Calculated properties

Mg$_2$Ni$_5$P$_3$ in Cmc2$_1$, No. 36 / r²SCAN / distance between the nearest nickel and phosphorus atoms: 2.19 Å / distance between the nearest magnesium and phosphorus atoms: 2.50 Å / distance between the nearest magnesium and nickel atoms: 2.55 Å
AcNa$_2$O$_6$Pu in P2$_1$/c, No. 14 / r²SCAN+U / distance between the nearest plutonium and oxygen atoms: 1.98 Å / distance between the nearest sodium and oxygen atoms: 2.34 Å / distance between the nearest actinium and oxygen atoms: 2.43 Å
AlCFeMn$_2$ in P4/mmm, No. 123 / r²SCAN / distance between the nearest iron and carbon atoms: 1.89 Å / distance between the nearest manganese and carbon atoms: 1.99 Å / distance between the nearest manganese and aluminum atoms: 2.74 Å
Ca$_2$Sb$_3$Sr$_3$ in P6$_3$/mcm, No. 193 / r²SCAN+rVV10 / distance between the nearest strontium and antimony atoms: 3.23 Å / distance between the nearest calcium and antimony atoms: 3.39 Å
C$_6$H$_{20}$N$_3$O$_8$P in P2$_1$, No. 4 / r²SCAN+rVV10 / distance between the nearest hydrogen and oxygen atoms: 0.97 Å / distance between the nearest hydrogen and nitrogen atoms: 1.04 Å / distance between the nearest carbon and hydrogen atoms: 1.08 Å / closest C–C contact distance: 1.37 Å / distance between the nearest carbon and oxygen atoms: 1.43 Å / distance between the nearest phosphorus and oxygen atoms: 1.52 Å
Ba4AuZn3 in Pmm2 / r²SCAN / closest Zn–Zn contact distance: 2.56 Å / distance between the nearest gold and zinc atoms: 2.66 Å / distance between the nearest barium and zinc atoms: 3.40 Å / distance between the nearest barium and gold atoms: 3.42 Å
LaZrTiIr2 in I-4m2 / r²SCAN / distance between the nearest titanium and iridium atoms: 2.63 Å / distance between the nearest zirconium and iridium atoms: 2.63 Å / distance between the nearest lanthanum and iridium atoms: 3.40 Å
RaPdO2 in Cmcm / r²SCAN / distance between the nearest palladium and oxygen atoms: 2.05 Å / distance between the nearest radium and oxygen atoms: 2.77 Å
Mn$_3$Sc$_2$ in Cmce, No. 64 / r²SCAN / closest Mn–Mn contact distance: 2.41 Å / distance between the nearest scandium and manganese atoms: 2.89 Å
Ti4C2BiAs in P-6m2 / r²SCAN / distance between the nearest titanium and carbon atoms: 2.15 Å / distance between the nearest titanium and arsenic atoms: 2.61 Å / distance between the nearest titanium and bismuth atoms: 3.02 Å
O$_9$PoSb$_3$ in Cmcm, No. 63 / r²SCAN / distance between the nearest antimony and oxygen atoms: 1.91 Å / distance between the nearest polonium and oxygen atoms: 2.25 Å
Y3Mg3RhCu2 in P-62m / r²SCAN / distance between the nearest magnesium and rhodium atoms: 2.72 Å / distance between the nearest magnesium and copper atoms: 2.83 Å / distance between the nearest yttrium and rhodium atoms: 2.97 Å
BiGe$_2$Pd$_9$ in P4/mmm, No. 123 / r²SCAN / closest Pd–Pd contact distance: 2.73 Å / distance between the nearest palladium and germanium atoms: 2.74 Å / distance between the nearest palladium and bismuth atoms: 2.82 Å
PSr$_3$ in Pnma, No. 62 / r²SCAN+rVV10 / distance between the nearest strontium and phosphorus atoms: 3.07 Å
Ca$_3$La$_5$Se$_8$ in R-3m, No. 166 / r²SCAN+rVV10 / distance between the nearest calcium and selenium atoms: 2.95 Å / distance between the nearest lanthanum and selenium atoms: 3.01 Å
BiSb$_3$ in Pmm2, No. 25 / r²SCAN+rVV10 / closest Sb–Sb contact distance: 2.89 Å / distance between the nearest bismuth and antimony atoms: 2.96 Å
In$_4$PtZn in P4/mmm, No. 123 / r²SCAN / distance between the nearest platinum and indium atoms: 2.78 Å / distance between the nearest zinc and indium atoms: 2.81 Å
F$_8$GaPaTl$_2$ in I-4m2, No. 119 / r²SCAN / distance between the nearest protactinium and fluorine atoms: 2.22 Å / distance between the nearest gallium and fluorine atoms: 2.75 Å / distance between the nearest thallium and fluorine atoms: 2.79 Å
CuAg4Au4 in I4/mmm / r²SCAN / closest Au–Au contact distance: 2.82 Å / distance between the nearest copper and gold atoms: 2.84 Å / distance between the nearest silver and gold atoms: 2.86 Å
K$_2$PbS$_4$Th in P2/m, No. 10 / r²SCAN+rVV10 / distance between the nearest thorium and sulfur atoms: 2.76 Å / distance between the nearest lead and sulfur atoms: 2.97 Å / distance between the nearest potassium and sulfur atoms: 3.13 Å
NiSnTe in Pmn21 / r²SCAN / distance between the nearest nickel and tellurium atoms: 2.55 Å / distance between the nearest nickel and tin atoms: 2.57 Å
Na4Zr2TiO4(CO3)4 in C2/c / r²SCAN / distance between the nearest carbon and oxygen atoms: 1.24 Å / distance between the nearest titanium and oxygen atoms: 1.89 Å / distance between the nearest zirconium and oxygen atoms: 2.13 Å / distance between the nearest sodium and oxygen atoms: 2.25 Å
C$_5$H$_4$Br$_{13}$Cu$_5$N in P-1, No. 2 / r²SCAN+rVV10 / distance between the nearest nitrogen and hydrogen atoms: 1.03 Å / distance between the nearest hydrogen and carbon atoms: 1.08 Å / closest C–C contact distance: 1.38 Å / distance between the nearest carbon and bromine atoms: 1.87 Å / distance between the nearest copper and bromine atoms: 2.39 Å
Ir$_2$K$_3$LiO$_9$ in P6$_3$/mmc, No. 194 / r²SCAN / distance between the nearest iridium and oxygen atoms: 1.81 Å / distance between the nearest lithium and oxygen atoms: 2.11 Å / distance between the nearest potassium and oxygen atoms: 2.85 Å
C$_8$H$_{14}$O$_6$ in P2$_1$, No. 4 / r²SCAN+rVV10 / distance between the nearest hydrogen and oxygen atoms: 0.97 Å / distance between the nearest carbon and hydrogen atoms: 1.09 Å / distance between the nearest carbon and oxygen atoms: 1.39 Å
VMnAs in Pnma / r²SCAN / distance between the nearest manganese and arsenic atoms: 2.43 Å / distance between the nearest vanadium and arsenic atoms: 2.61 Å
GaInNi$_2$ in P4/mmm, No. 123 / r²SCAN / distance between the nearest nickel and gallium atoms: 2.48 Å / distance between the nearest nickel and indium atoms: 2.74 Å
CaIrSn$_2$ in Cmcm, No. 63 / r²SCAN / distance between the nearest iridium and tin atoms: 2.73 Å / distance between the nearest calcium and iridium atoms: 3.03 Å
In$_2$PdZr in P4/mmm, No. 123 / r²SCAN / distance between the nearest palladium and indium atoms: 2.82 Å / distance between the nearest zirconium and indium atoms: 3.11 Å
C$_{11}$H$_{13}$CrNO$_5$S in P-1, No. 2 / r²SCAN+rVV10 / distance between the nearest chromium and carbon atoms: 1.81 Å
TlCaNdCl6 in P-31c / r²SCAN+rVV10 / distance between the nearest calcium and chlorine atoms: 2.73 Å / distance between the nearest neodymium and chlorine atoms: 2.74 Å / distance between the nearest thallium and chlorine atoms: 3.17 Å
MoRh$_8$ in I4/mmm, No. 139 / r²SCAN / closest Rh–Rh contact distance: 2.63 Å / distance between the nearest molybdenum and rhodium atoms: 2.66 Å